With r2SCAN+U, we obtain for Cr<sub>2</sub>CdTbO<sub>8</sub> (I-4m2) an atomic volume of 13.2 Å3/atom.